Formula; Space group; System; Theory; Remark; Result
zincblende SiGe; F-43m, #216; (P_Ge–Va_Si) defect complex, an ordered alloy, net spin 1 μB at charge 0 and 2 μB at charge -1; DD-r2SCAN; "the spin is unsure; such barriers missed their lab check, and real ones can be far lower"; "Marcus activation energy for electron capture by the defect in charge state 0 0.53 eV; Marcus barrier height for hole trapping at the defect with charge -1 0.15 eV"
GaN; -; (Ca_Ga–P_N) defect complex, net spin 0 μB at charge +1 and 1 μB at charge 0, in a metastable form at charge 0; HISS; "a lower electronic state was found; the carrier changes its orbital on the way; one vibration describes it poorly; such barriers missed their lab check, and real ones can be far lower"; "Marcus activation energy for electron capture by the defect in charge state +1 0.01 eV; hole capture barrier Eb (classical, CCD, initial charge state q = 0) 0.25 eV; Marcus barrier height for hole trapping at the defect with charge 0 0.07 eV"
beta-Ga2O3; C2/m; S on O's site next to interstitial H, on the O site with 3 Ga neighbours at a mean 1.91 Å, net spin 1 μB at charge +2 and 0 μB at charge +1; r²SCAN; "one charge is never the lowest (negative U); the pair isn't bound at some charges; from an extrapolated curve; such barriers missed their lab check, and real ones can be far lower"; Marcus activation energy for electron capture by the defect in charge state +2 1.45 eV
HfZrO4; Pc; La on Zr's site, net spin 3 μB at charge +2 and 2 μB at charge +1; HISS; "the same atoms are lower as another defect; the spin is unsure; the carrier changes its orbital on the way; the host also self-traps holes; such barriers missed their lab check, and real ones can be far lower"; Marcus barrier height for hole trapping at the defect with charge +1 0.04 eV
low quartz (SiO2); -; (Va_Si–H_i) defect complex, net spin 1 μB at charge -2 and 0 μB at charge -3, in a metastable form at charge -3; HISS; "one charge is never the lowest (negative U); an unsure charge correction; other motions may carry the capture; the carrier changes its orbital on the way; one vibration describes it poorly; such barriers missed their lab check, and real ones can be far lower"; Marcus barrier height for hole trapping at the defect with charge -3 1.88 eV
Si; -; (Au_Si–Ga_Si) defect complex, net spin 2 μB at charge 0 and 1 μB at charge -1; HISS; "the spin is unsure; such barriers missed their lab check, and real ones can be far lower"; "Marcus activation energy for electron capture by the defect in charge state 0 0.26 eV; Marcus barrier height for hole trapping at the defect with charge -1 0.65 eV"
zinc-blende GaP; F-43m; Pt on Ga's site, net spin 1 μB at charge 0 and 0 μB at charge -1; r²SCAN; "the spin is unsure; a lower electronic state was found; such barriers missed their lab check, and real ones can be far lower"; "Marcus activation energy for electron capture by the defect in charge state 0 1.27 eV; Marcus barrier height for hole trapping at the defect with charge -1 0.46 eV"
alpha-Al2O3; R-3c, #167; point defect Mo_Al, net spin 3 μB at charge 0 and 2 μB at charge -1; HISS; "a lower electronic state was found; such barriers missed their lab check, and real ones can be far lower"; Marcus activation energy for electron capture by the defect in charge state 0 0.15 eV
ZnSe; -; point defect Ge_Zn, net spin 1 μB at charge +1 and 0 μB at charge 0; HISS; such barriers missed their lab check, and real ones can be far lower; "Marcus activation energy for electron capture by the defect in charge state +1 0.37 eV; hole capture barrier Eb (classical, CCD, initial charge state q = 0) 0.90 eV; Marcus barrier height for hole trapping at the defect with charge 0 0.55 eV"
AlN; -; (Ti_Al–H_i) defect complex, net spin 0 μB at charge +2 and 1 μB at charge +1, in a metastable form at charge +2; r²SCAN; "one charge is never the lowest (negative U); the pair isn't bound at some charges; such barriers missed their lab check, and real ones can be far lower"; "Marcus activation energy for electron capture by the defect in charge state +2 1.01 eV; hole capture barrier Eb (classical, CCD, initial charge state q = +1) 0.66 eV; Marcus barrier height for hole trapping at the defect with charge +1 0.57 eV"
zinc-blende CdTe; F-43m; Ru on Cd's site, net spin 3 μB at charge +1 and 4 μB at charge 0, in a metastable form at charge +1; DD-r2SCAN; "a lower electronic state was found; from an extrapolated curve; such barriers missed their lab check, and real ones can be far lower"; "Marcus activation energy for electron capture by the defect in charge state +1 1.93 eV; hole capture barrier Eb (classical, CCD, initial charge state q = 0) 0.00 eV; Marcus barrier height for hole trapping at the defect with charge 0 0.00 eV"
4H-SiC; -; (P_Si–Va_C) defect complex, on the hexagonal site of Si and the quasi-cubic site of C, net spin 0 μB at charge +3 and 1 μB at charge +2, in a metastable form at charge +2; HISS; "the pair isn't bound at some charges; such barriers missed their lab check, and real ones can be far lower"; "Marcus activation energy for electron capture by the defect in charge state +3 1.80 eV; hole capture barrier Eb (classical, CCD, initial charge state q = +2) 0.06 eV; Marcus barrier height for hole trapping at the defect with charge +2 0.05 eV"
CuAu-type GaInAs2; -; point defect Cr_Ga, net spin 3 μB at charge 0 and 4 μB at charge -1; HISS; "from an extrapolated curve; such barriers missed their lab check, and real ones can be far lower"; "Marcus activation energy for electron capture by the defect in charge state 0 0.42 eV; hole capture barrier Eb (classical, CCD, initial charge state q = -1) 0.04 eV; Marcus barrier height for hole trapping at the defect with charge -1 0.03 eV"
rutile SnO2; -; point defect C_O, net spin 1 μB at charge +3 and 0 μB at charge +2; HISS; "it has rearranged away from the named sites; the same atoms are lower as another defect; a lower electronic state was found; the carrier changes its orbital on the way; one vibration describes it poorly; such barriers missed their lab check, and real ones can be far lower"; "Marcus activation energy for electron capture by the defect in charge state +3 0.06 eV; hole capture barrier Eb (classical, CCD, initial charge state q = +2) 0.02 eV; Marcus barrier height for hole trapping at the defect with charge +2 0.02 eV"
rutile (TiO2); -; point defect Mn_Ti, net spin 3 μB at charge 0 and 4 μB at charge -1; DD-r2SCAN; "depends on the cell's size; such barriers missed their lab check, and real ones can be far lower"; Marcus activation energy for electron capture by the defect in charge state 0 0.11 eV